First-principles data

B2 NiMn (Pm-3m), +1% biaxial strain in the (001) plane, other dimensions held
functional: DFT (PBEsol)
theoretical band gap: 0.0 eV
measured: unstrained NiMn (L1_0, P4/mmm): band gap = 0 eV (a metal, no gap)